Computed values

According to rVV10, In₂Sb₂Se₅Te [Pm, monoclinic] has an energy of formation of -0.32 eV/atom.

According to MACE-MPA-0 (machine-learned potential), Ge₂TaV₂Zr [P4mm, tetragonal] has a highest zone-centre vibration of the computed cell of 298.5 cm⁻¹.

According to DFT (r2SCAN), gamma′-GaNi₃ has a volume of 11.1 Å³/atom.

At the hybrid DFT (HSE06) level, AlMoRu [I4mm, tetragonal] shows a density of states within about 0.2 eV of the Fermi level of 0.394 states/eV per atom and a mean Fermi velocity of 5.565 10⁵ m/s.

At the PET-OMat-S (machine-learned potential) level, CsVN2 [Fd-3m] shows an energy of formation of -0.80 eV/atom.

According to DFT (PBEsol), ScPdCuZn [F-43m] has an elastic constant C44 of 50.19 GPa, a Drude plasma energy (mean over directions) of 6.058 eV, a resistivity times mean free path, ρλ (mean over directions) of 8.686 10⁻¹⁶ Ω m², a Poisson's ratio (Hill average) of 0.390, a longitudinal speed of sound in a polycrystal of 4.609 km/s and a transverse speed of sound in a polycrystal of 1.959 km/s.

According to SevenNet-0 (machine-learned potential), CsF₆PtRb [P312, trigonal] has an elastic constant C44 of 5.05 GPa, a Poisson's ratio (Hill average) of 0.348, a longitudinal speed of sound in a polycrystal of 2.344 km/s, a transverse speed of sound in a polycrystal of 1.132 km/s and an elastic Debye temperature of 132.5 K.

According to DFT (r2SCAN), AgCuV₃ [Cmcm, orthorhombic] has an energy of formation of 0.14 eV/atom.

At the DFT (PBEsol) level, AgAl₂BrO₃ [Cm, monoclinic] shows an energy of formation of -2.01 eV/atom.

According to DFT (r2SCAN), AlLaZn [Imm2, orthorhombic] (+1% biaxial strain in the (001) plane) has a lattice constant a of 4.721 Å, a lattice constant b of 7.845 Å, a lattice constant c of 7.536 Å, a density of 5.504 g/cm³, a mean distance to the nearest neighbour of 2.814 Å and a shortest distance from Zn to its first shell of neighbours of 2.628 Å.

At the r2SCAN+D3(BJ) level, HfPtSSe₃ [Pm, monoclinic] (remark: doubtful) shows a mean electron mass of 0.33 m_e.

According to DFT (r2SCAN), AgAlPd₂ [P4/mmm, tetragonal] has an energy of formation of -0.63 eV/atom.

According to SCAN, CoNi₂Si₆ [P3̄m1, trigonal] has a density of states within about 0.2 eV of the Fermi level of 0.144 states/eV per atom.

According to DFT (r2SCAN), strontium hafnate [C2/m, monoclinic] has a static permittivity of 12.3. Experimentally, SrHfO3 (Pnma) has a static permittivity of 19 (approximate value).

At the r2SCAN+D3(BJ) level, AlCa₂F₈ [C2/m, monoclinic] shows a volume of 12.5 Å³/atom.

At the DFT (r2SCAN) level, NbPt₂Rh₂VZn₂ [C222, orthorhombic] shows a calculated band gap of 0.00 eV.

According to DFT (r2SCAN), CrB-type yttrium monosilicide [Cmcm, orthorhombic] (+3% biaxial strain in the (100) plane) has a lowest optical phonon at the zone centre (negative if imaginary) of 144.7 cm⁻¹.

At the hybrid DFT (HSE06) level, InLi₃Na₂O₄ [C2, monoclinic] shows a shear modulus (Hill average) of 29.35 GPa, a Young's modulus (Hill average) of 76.64 GPa, a highest zone-centre vibration of the computed cell of 600.9 cm⁻¹, an energy of mixing from Li5InO4 and Na5InO4 in the C2/m structure of 34.09 meV/atom, a Poisson's ratio (Hill average) of 0.306 and a longitudinal speed of sound in a polycrystal of 5.629 km/s.

According to PBEsol+DMFT, Mg2LiNi [P4/mmm] has a largest lasting moment of a d shell in the paramagnet of 0.102 μB, a largest instantaneous moment of a d shell of 0.875 μB and a mass enhancement of the quasiparticles of 1.203.

At the SevenNet-0 (machine-learned potential) level, Ag₇CuGe [Imm2, orthorhombic] shows a bulk modulus of 90 GPa.

According to sX-LDA, AlAuTa [P4/nmm, tetragonal] has a calculated band gap of 0.00 eV.

According to rMS-RPBEl, α-boron (-0.75% uniaxial strain along [11-20]) has an energy relative to the unstrained cell of 0.611 meV/atom and a uniaxial stress, positive in tension of -3.408 GPa.

At the rev-vdW-DF2 level, S₆Sb₃Sc [R3̄, rhombohedral] shows a calculated band gap of 1.63 eV.

At the r2SCAN+D3(BJ)-ATM level, Hg₆S₂SeTe₃ [P1, triclinic] shows an energy of formation of -0.21 eV/atom.

At the r2SCAN+rVV10 level, Al₅Cu₂Ru₃ [P2/m, monoclinic] (remark: doubtful) shows a density of states within about 0.2 eV of the Fermi level of 0.267 states/eV per atom.

At the r2SCAN+SOC level, MgSnTe₂ [R3̄m, rhombohedral] (at 2 GPa) shows a volume of 28.3 Å³/atom.

At the hybrid DFT (HSE06) level, CNZr₄ [I4̄m2, tetragonal] (on the lattice of Ti4CN) shows a calculated band gap of 0.00 eV.

At the DFT (r2SCAN) level, InGa4N5 [I-4m2] shows a static permittivity of 10.8.

At the r2SCAN+rVV10 level, Te₆TiZr₂ [C2/m, monoclinic] shows a lattice constant a of 15.06 Å, a lattice constant b of 3.917 Å, a lattice constant c of 9.537 Å, a density of 6.175 g/cm³, a mean distance to the nearest neighbour of 2.837 Å and a β of the conventional cell of 107.8 °.

At the revTPSS level, NbW4VC6 [P-6m2] shows a calculated band gap of 0.00 eV.

At the rVV10 level, fluorine [Fmmm, orthorhombic] (at 2 GPa) shows a lowest optical phonon at the zone centre (negative if imaginary) of -63.39 cm⁻¹.

At the DFT (LDA) level, potassium germyl [R3m, rhombohedral] shows a volume of 14.5 Å³/atom.